[PBEsol ΔSCF on r²SCAN+rVV10 geometries] Ir(111), with a quarter layer of O in fcc hollows (2×2), surface Ir atom (bonded to 9 Ir, and to O of the adsorbate; 1.2 Å below the adsorbate-free surface's top heavy atom) beside intact adsorbed H2O2, coverage 0.98 per nm² (remark: at best metastable, as a reacted form is lower): binding energy E_b of the iridium 4f7/2 level with respect to the Fermi energy after calibration to one experimental line = 60.48 eV, ΔBE(Ir 4f7/2) vs. the substrate peak = -0.33 eV